## reaction Si2Cl6* → SiCl2SiCl3* + Cl* on Ni-terminated δ-Ni2Si(100) (axes b < a < c) precovered with 13.4 Si per nm², 1.05 nm² cell
RPBE//rev-vdW-DF2 results
remark: the saddle is mainly another motion than the bond's breaking; it binds differently on the clean surface; the clean surface's value is doubtful
TS energy shift, covered minus clean surface, gas-referenced: 0.57 eV

## Al (space group Fm-3m, No. 225), randomly placed Pt atoms on Al sites, 12.0 per 100 lattice sites
r2SCAN on PBEsol geometries results
approximate Al share of the projected DOS at the Fermi level: 60 %
approximate Pt share of the projected DOS at the Fermi level: 40 %

## (2×1) Si(001) with H termination everywhere else, gain peak (mostly the antisymmetric Ge-H stretch of GeH2 bonded to Ge and Si) in the infrared difference spectrum (after less before, reacting groups only, field normal to the surface, 20 cm-1 line width) of the step Ge2H6(g) → Ge2H5* + H* (at the two atoms of one dimer (bare Si and bare Si)), 2.4 nm² cell
r2SCAN+rVV10 results
remark: the product may have lower forms
band position (harmonic approximation): 2112 cm-1

## polar orthorhombic ZrO2 whose cation sites are 3.12% La and 3.12% Sc, with 1.56% of the O sites vacant to compensate, stress-free, one quasi-random Zr30LaScO63 cell, uniform polarization reversal with the polar and spacer layers swapping roles
PBEsol results
remark: not checked against measurements
polarization reversal barrier: 37.6 meV per formula unit
total energy change on polarization reversal with the dopant configuration frozen: 16.6 meV per formula unit
spontaneous polarization Ps (half the switched charge along c): 48.6 μC cm⁻²

## gaseous MgCl(NEtMe), name: chloro(ethylmethylamido)magnesium
ωB97M-V//ωB97X-D3(BJ) results
cation relaxation energy (E_relaxed − E_neutral geometry): -0.23 eV

## amorphous In-Ga mixed oxide with a molar In-to-Ga ratio of 3:1, O atom (bonded to 3 In and 1 Ga; 3.44 Å from the defect) at an O vacancy (charge +2; the missing O was bonded to 3 In and 1 Ga; nearest metals In at 2.1 Å, Ga at 2.4 Å, In at 2.5 Å, In at 2.7 Å and Ga at 3.3 Å)
r2SCAN results
remark: such values missed their lab check; a learned potential made the glass
¹⁷O QCC (C_Q): 3.47 MHz
electric-field-gradient (EFG) asymmetry η: 0.58

## amorphous 2:3:1 indium-gallium-zinc oxide, O atom (of a hydroxyl; neighbours In at 2.20 Å (which has 6 O), In at 2.24 Å (5 O), In at 2.26 Å (5 O); H at 0.980 Å; 0.98 Å from the defect) at interstitial H (charge +1; as a hydroxyl; nearest metals Zn at 2.5 Å, Ga at 2.6 Å, In at 2.6 Å, In at 2.7 Å and In at 2.7 Å), 1 eV broadening, energy scale calibrated to ZnO's measured peak
r2SCAN with a full core hole results
remark: such values missed their lab check; a learned potential made the glass
O K-edge onset energy (σ = 0.25 Mb): 533.54 eV
E_centroid (O K-edge XAS, 528–548 eV): 539.26 eV
E_peak (O K-edge XAS, peak 1 of 2): 535.3 eV
energy position of oxygen K-edge XANES peak 2 of 2: 539.1 eV

## bare W(110) slab, C atom (in C8H23N4Ti; bonded to 3 H and N; one of 6 alike) of reacted Ti(NMe2)4 (split into C8H23N4Ti (on W) and H (on W)), coverage 0.88 per nm²
r2SCAN ΔSCF on r2SCAN+rVV10 geometries results
remark: not checked against measurements; other products may be lower
initial-state part of the C 1s shift (relative to C bonded to 3 H and N in gaseous Ti(NMe2)4, a mean over 8 such atoms, after adding the adsorbate-free surface's work function): 2.05 eV

## freestanding HfO2 membrane with (111) faces and 6 cation layers, derived from the polar oIII polymorph (Pca2_1), polar axis c, 1×2 cell, with 2 × (OH⁻ added on the positive face and H⁺ added on the negative face), doped with 2 Al for Hf and 1 O vacancy per 90 Å² cell, dopants in the outermost cation layer at the polarization's positive face
r2SCAN+rVV10 results
remark: not checked against measurements; includes a lasting rearrangement of the host
ΔE_sol vs. corundum and monoclinic HfO2: 0.349 eV per Al

## near-interface V_O–H defect in an a-Al2O3/ML MoS2 stack, 1.5 Å into the amorphous Al2O3 from interface 1
HSE06+D3(BJ) results
remark: one site in one model; includes a wider rearrangement of the stack; a lower structure may be missing; the passivant doesn't stay bonded at the defect; an unsure charge correction; its depth differs with its charge; not checked against measurements
binding energy (positive if bound) relative to interstitial H 6.5 Å into the amorphous Al2O3 (Fermi level at the VBM of monolayer MoS2): 0.04 eV
binding energy (positive if bound) relative to interstitial H 6.5 Å into the amorphous Al2O3 (Fermi level at mid-gap of monolayer MoS2): 0.04 eV

## o-HfO2 (Pca2_1) anion-doped with S on 1.56% of the anion sublattice, stress-free, Hf32O63S cell, uniform polarization reversal through the tetragonal structure
HSE06 on r2SCAN+rVV10 geometries results
remark: the tetragonal structure is no minimum here, so the path may pass by others
computed Eg (at the transition state): 5.2 eV

## elementary step RhO(CH2CHCH2)* + * → RhO* + CH2CHCH2* on Rh(100)
rev-vdW-DF2 results
remark: this method missed its lab check
reaction barrier measured from the adsorbed reactant: 0.32 eV

## Si2H6(ads) → SiH3SiH2(ads) + H(ads) on RhSi(011) (MnP structure, b < a < c), Si termination, Si precoverage 12.6 nm⁻², 1.58 nm² cell
r2SCAN+rVV10//rev-vdW-DF2 results
remark: the same calculation in rev-vdW-DF2 missed its lab check on clean surfaces' barriers; the search may have missed a lower arrangement of the layer
reaction barrier measured from the adsorbed reactant: 0.28 eV
Ea,rev (from separately adsorbed products): 1.28 eV
saddle-point energy with respect to the gaseous reactant: -0.15 eV

## CoSi (space group P213, No. 198), P on Si's site near Si on Co's site
r2SCAN + defect scattering theory results
remark: not checked against measurements; only the initial slope, as a whole at.% may add far less; another form has nearly the same energy; may not be converged with the cell's size
residual resistivity per atomic percent in the dilute limit: 4190 μΩ cm per at.%

## HfSiO4 (space group I41/amd), F on O's site next to La on Hf's site, charge 0, atom: O with 1 Si at 1.60 Å, 1 Hf at 2.15 Å and 1 La at 2.30 Å, 2.3 Å from the defect
r2SCAN ΔSCF results
remark: such values missed their lab check
O 1s XPS chemical shift relative to the defect-free host: -0.43 eV
initial-state O 1s binding-energy shift with respect to the pristine crystal: -0.49 eV
final-state relaxation contribution to the O 1s BE shift from the perfect-lattice value: 0.06 eV

## single Ni adatom at a close-packed step of Ag(100)
RPBE results
remark: the adatom is metastable, as it's lower once it enters or rearranges the surface; functionals disagree on its spin
E_step − E_terrace (adatom at the lower step edge): -0.263 eV

## exit-channel complex of the gas-phase Rh(C2H5)2Cl + Zn(C2H5)2 → Rh(C2H5)3 + Zn(C2H5)Cl ligand exchange, singlet
PBE0-D3(BJ)//ωB97X-D3(BJ) results
remark: not checked against measurements
H_rel (298 K, separated reactants as zero): -142.2 kJ/mol

## wurtzite AlN, complex formed by an oxygen atom occupying a nitrogen lattice site and a sulfur atom occupying a nitrogen lattice site, charge +1, spin 1/2, about C1 symmetry, nucleus: Al with 2 N at 1.86 to 1.87 Å, 1 O at 1.97 Å and 1 S at 2.28 Å, with the most spin
r2SCAN on HSE06 geometries results
remark: this charge is never the stable one; the sign means little, as η is near 1
²⁷Al nuclear quadrupole coupling constant (NQCC): -8.34 MHz

## 3C-SiC (space group F-43m, No. 216), indium atom occupying a carbon lattice site, charge +1, 2 unpaired electrons, no free-carrier scattering, 1e20 defects/cm³
PBEsol (partly with r2SCAN force constants) + T-matrix and Boltzmann transport results
remark: the same calculation in r2SCAN missed its lab check on dopants that give free carriers; the defect's scattering is probably a little low; leaves out scattering by the defect's spin or reorientation; rough, as its electronic state depends on the k-points
average phonon-defect scattering rate at 2 THz: 8.7 ns⁻¹
average phonon-defect scattering rate at 3 THz: 290 ns⁻¹
average phonon-defect scattering rate at 4 THz: 60 ns⁻¹
average phonon-defect scattering rate at 6 THz: 230 ns⁻¹
average phonon-defect scattering rate at 8 THz: 200 ns⁻¹
average phonon-defect scattering rate at 12 THz: 170 ns⁻¹

## single Sc-for-Si substitution in the top atomic plane of the Si/Ti-terminated C54-TiSi2(131) slab, axes a < b < c
rev-vdW-DF2 results
h_Sc above the clean-surface top atomic plane: 0.47 angstrom
off-site displacement of Sc: 0.50 angstrom
shortest Sc–Si distance: 2.70 angstrom
shortest Sc–Ti distance: 2.77 angstrom
Bader effective charge of Sc: 0.96 e
maximum atomic displacement d_max in the host: 0.15 angstrom

## clean AlAs(110), reaction GaCl3(g) → GaCl2* + Cl* (dissociative adsorption; GaCl2 goes to the As atom and Cl to the Al atom) at two bonded surface atoms (bare Al and bare As), 1.36 nm² cell
RPBE//r2SCAN+rVV10 results
remark: r2SCAN+rVV10 missed its lab check on barriers; other bonds change too; the saddle may be that of another motion
Ea,rev: 0.19 eV

## reaction SiH3CH3* → SiH2CH3* + H* on Si-terminated IrSi(011) (axes b < a < c) precovered with 2.5 CH2CHCH2 per nm², 1.57 nm² cell
rev-vdW-DF2 results
remark: not checked against measurements
ΔE of reaction with adsorbates at infinite separation: -1.98 eV

## amorphous In-Ga oxide (In:Ga = 1:1), O atom (bonded to 3 In and 1 Ga; 3.53 Å from the defect) at interstitial H (charge +1; as a hydroxyl; nearest metals In at 2.4 Å, Ga at 2.4 Å, Ga at 2.5 Å, In at 2.6 Å and In at 3.8 Å)
LAK on r2SCAN geometries results
remark: such values missed their lab check; a learned potential made the glass
¹⁷O QCC (C_Q): 2.67 MHz

## amorphous Ga-Zn oxide (Ga:Zn = 1:1), H atom (of a hydroxyl; nearest O at 0.970 and 2.42 Å; its O has Ga at 1.88 Å (which has 5 O), Zn at 2.12 Å (4 O)) at interstitial H (charge +1; as a hydroxyl; nearest metals Ga at 2.4 Å, Zn at 2.7 Å, Ga at 2.8 Å, Zn at 2.8 Å and Ga at 3.4 Å)
r2SCAN results
remark: such values missed their lab check, which had only other elements; a learned potential made the glass
C_Q(²H): 0.286 MHz
electric-field-gradient (EFG) asymmetry η: 0.06

## reaction Ru(C2H5)Cp(CO)2* + O* → Ru(CH3CH)Cp(CO)2* + OH* on Ru(0001) precovered with 7.5 O per nm², 1.59 nm² cell
harmonic transition-state theory on r2SCAN+rVV10//rev-vdW-DF2 results
remark: the same calculation in rev-vdW-DF2 missed its lab check on clean surfaces' barriers; an adsorbed state may be short-lived; may be too fast, as any rise to the separated fragments isn't counted
log₁₀(k1/s⁻¹), forward step, per site with θ = 1 for each adsorbed reactant, T = 200 °C: -1.9
log₁₀(k1/s⁻¹), forward step, per site with θ = 1 for each adsorbed reactant, T = 300 °C: 0.6
log₁₀(k1/s⁻¹), forward step, per site with θ = 1 for each adsorbed reactant, T = 400 °C: 2.3

## bare (0001) surface of α-Al2O3, N atom (bonded to H and 2 C, and to Al of the surface) of intact adsorbed HNEtMe, coverage 0.73 per nm²
PBEsol ΔSCF on r2SCAN+rVV10 geometries results
remark: not checked against measurements
core-level N 1s binding-energy shift (relative to N bonded to H and 2 C in gaseous HNEtMe): 1.40 eV

## added carbon atom in amorphous W36Si14N50, in one cell, at the most stable site, with nearby atoms Si 1.88, W 2.07, W 2.16, W 2.16, W 2.26 Å away, without zero-point energy
PBEsol on rescaled r2SCAN geometries results
remark: not checked against measurements; a cell of the glass isn't fully settled; a most stable site has a host atom moved to another place, and a lower one may have been missed; a learned potential made the glass
solution energy per atom at the lowest-energy site, referenced to diamond: -0.12 eV

## hydroxylated hexagonal La2O3(0001), with 10.0 OH per nm², C atom (in C2H6AlO; bonded to 3 H and C) of the adsorbed product of the step O-AlEt2* + H2O → O-AlEt(OH)* + C2H6 (earlier: AlEt3 monomer binds at O-H and loses Et as C2H6), coverage 0.83 per nm²
PBEsol ΔSCF on r2SCAN+rVV10 geometries results
remark: its lab check passed, but had no case like this; one of several forms of this termination; the surface is metastable, as it has a lower form; the product may have lower forms; a little less sure, as it converged slowly
C 1s binding energy (referenced to the vacuum level of the adsorbate-free surface, calibrated to one measured line): 289.01 eV

## WN (space group Pm-3m, No. 221), interstitial niobium (Nb_i) diffusion
r2SCAN results
q_Bader(Nb) at the transition state: 1.55 e
m_Nb at the TS: 0 μ_B
relaxation volume at the saddle point: 18.1 Å^3
closest Nb-N contact in the saddle-point configuration: 2.04 angstrom

## zinc-blende CdTe (space group F-43m), P on Te's site next to a vacancy of Te, charge +1, atom: Te with 4 Cd at 2.76 to 2.88 Å, 4.7 Å from the defect
r2SCAN ΔSCF results
remark: such values missed their lab check, which had only other elements
Te 3d XPS chemical shift relative to the defect-free host: 0.42 eV
initial-state Te 3d binding-energy shift with respect to the pristine crystal: 0.41 eV
final-state relaxation contribution to the Te 3d BE shift from the perfect-lattice value: 0.01 eV

## the aqueous cleavage of the Si-Si bond of SiH(OH)-Si on an edge of a ten-atom cage cut from silicon and capped with H, as on a (100) face (a cluster model of silicon) by water (helped by H3PO4), 3 further explicit waters, etchant at 1 mol/L, an alternative to the lowest path found, direct path with no adduct
r2SCAN-D4/SMD//B3LYP-D4 results
remark: this method missed its lab check
Gibbs free energy barrier at 25 °C (largest rise from the reactants or any preceding minimum): 96.3 kJ/mol

## monoclinic HfO2 (space group P21/c, No. 14), complex formed by a lutetium atom occupying a hafnium lattice site and an yttrium atom occupying a hafnium lattice site, charge 0, atom: O with 1 O at 1.50 Å, 1 Hf at 2.20 Å, 1 Lu at 2.20 Å and 1 Y at 3.02 Å, 2.2 Å from the defect
PBEsol ΔSCF on r2SCAN geometries results
remark: such values missed their lab check; less sure, as charge may have moved towards the hole
ΔEB(O 1s) relative to the same site in the perfect lattice: 2.26 eV
O 1s XPS chemical shift vs. the mean of all oxygen sites in the defect-free crystal: 2.02 eV